DFT results

1. wurtzite AlN, Zn-Ti pair (Zn_{Al}–Ti_{Al}), charge -1, spin 1/2, about Cs symmetry, nucleus: Al with 4 N at 1.84 to 1.90 Å, 3.12 Å from the atom with the most spin, mean of 2 alike: PBEsol on HSE06 geometries (remark: the isotropic part lacks core polarization) ²⁷Al isotropic hyperfine coupling constant 5.86 MHz, ²⁷Al dipolar hyperfine coupling b (A∥ = a_iso + 2b) 0.88 MHz
2. alpha-Al2O3 [R-3c], Si-Cl pair (Si_{Al}–Cl_{O}), charge +1, spin 1/2, about C1 symmetry, nucleus: Al with 5 O at 1.78 to 2.01 Å and 1 Cl at 2.12 Å, 4.1 Å from the atom with the most spin: PBEsol on HSE06 geometries (remark: this charge is never the stable one; the isotropic part lacks core polarization) ²⁷Al isotropic hyperfine coupling constant 26.1 MHz, ²⁷Al dipolar hyperfine coupling b (A∥ = a_iso + 2b) 1.52 MHz